Computed values

Compound; Symmetry; Case; Method; DOS within ~0.4 eV of EF [states/eV per atom]
La2Ni2Zn; No. 71; neutral lanthanum vacancy, cell size N_atoms = 30; r2SCAN; 0.739